First-principles data

[PBEsol] Hf3GeSi2N8 (Pm) (remark: doubtful): harmonic mean of the directional hole effective masses = 1.940 m0
[GLLB-SC] In5AlSb6 (P-4m2), at 6 GPa: harmonic mean of the directional hole effective masses = 0.110 m0
[MS2] Zn2SiGeAs4 (Pc): harmonic mean of the directional hole effective masses = 0.187 m0
[LDA] ordered HfS0.5Se1.5 (P-3m1), P-3m1 order with 25% unlike pairs (remark: doubtful: the gap is so narrow that the bands may be inverted): harmonic mean of the directional hole effective masses = 0.245 m0
[LDA] AlBN2 (Amm2), at 0.5 GPa (remark: doubtful): harmonic mean of the directional hole effective masses = 1.108 m0
[PBE+D3(BJ)] In4Se3S (P3m1): harmonic mean of the directional hole effective masses = 0.130 m0, VRH shear modulus G = 15.06 GPa, Young's modulus (Voigt–Reuss–Hill average) = 38.28 GPa, c11 = 64.95 GPa, c12 = 22.81 GPa
[PBE] Pb2SbTaO6 (Pmm2), at 1.5 GPa (remark: doubtful): harmonic mean of the directional hole effective masses = 1.221 m0
[PBEsol] CaNb2O6 (P4_2/mnm): harmonic mean of the directional hole effective masses = 2.411 m0
[PBEsol+D3] AlInGa2O6 (P-3m1) (remark: doubtful): harmonic mean of the directional hole effective masses = 1.847 m0
[PBE] InGaAlN3 (Cm), +3% uniaxial strain along [100] (remark: doubtful): harmonic mean of the directional hole effective masses = 0.435 m0
[PBEsol] ordered Hf0.25Zr0.75O2 (P2) (remark: doubtful): harmonic mean of the directional hole effective masses = 2.656 m0
[LDA] ScNbO4 (P-4m2), at 6 GPa: harmonic mean of the directional hole effective masses = 1.163 m0
[PBE] ZrSiC2 (R3m), +1.6% uniaxial strain along [0001], other dimensions held: harmonic mean of the directional hole effective masses = 0.775 m0, E_strained − E_unstrained = 3.687 meV atom⁻¹, σ (uniaxial, tension positive) = 5.433 GPa
[PBE] Al5B2P7 (Imm2), -1.5% biaxial strain in the (001) plane: harmonic mean of the directional hole effective masses = 0.410 m0
[PW91] SrSnO2 (R3m): harmonic mean of the directional hole effective masses = 1.389 m0
[PBE+D3] RbNaPb2Cl6 (P4/mmm), at 3 GPa: harmonic mean of the directional hole effective masses = 0.202 m0
[r²SCAN] ordered In0.5Al0.5Sb (P-4m2): harmonic mean of the directional hole effective masses = 0.124 m0
[MS2] CsCl-type CsI (Pm-3m): harmonic mean of the directional hole effective masses = 1.043 m0
[rVV10] ScGe2SbTe5 (P3m1): harmonic mean of the directional hole effective masses = 0.157 m0
[LDA] Re2S4Cl5 (P1) (remark: doubtful): harmonic mean of the directional hole effective masses = 4.244 m0
[LDA] Zn2SO4 (P2/c): harmonic mean of the directional hole effective masses = 0.625 m0
[r²SCAN] K2TaNbO6 (Fm-3m) (remark: doubtful): harmonic mean of the directional hole effective masses = 1.468 m0
[LDA] CaGeO3 (Pnma), on the lattice of CaHfO3: harmonic mean of the directional hole effective masses = 2.323 m0
[PBE] KScHf2O6 (Amm2): harmonic mean of the directional hole effective masses = 1.765 m0
[optB88-vdW] Li5AgO2S (P4/mmm), -1.5% uniaxial strain along [100] (remark: doubtful): harmonic mean of the directional hole effective masses = 1.194 m0
[PBEsol] InGaAlP3 (P3m1): harmonic mean of the directional hole effective masses = 0.274 m0
[MS2] CsLuC2O6 (C2/c), at 5 GPa (remark: doubtful): harmonic mean of the directional hole effective masses = 2.926 m0
[LDA] hexagonal diamond (C), at 6 GPa: harmonic mean of the directional hole effective masses = 0.461 m0; vs experimental value: C (diamond, Fd-3m) at ambient pressure: hole mass 0.75 m_e (298 K)
[PBEsol] Ga2AlAs3 (Imm2), +3% biaxial strain in the (001) plane: harmonic mean of the directional hole effective masses = 0.082 m0, E_strained − E_unstrained = 13.27 meV atom⁻¹, average in-plane stress (tensile positive) = 2.999 GPa
[PBEsol] ordered Ga0.5Al0.5N (P3m1): harmonic mean of the directional hole effective masses = 0.651 m0
[WC] Ba3ZrTi2O9 (P4/mmm) (remark: doubtful): harmonic mean of the directional hole effective masses = 1.176 m0
[BLYP] Ba2ZnTeO6 (Fm-3m) (remark: doubtful): harmonic mean of the directional hole effective masses = 1.267 m0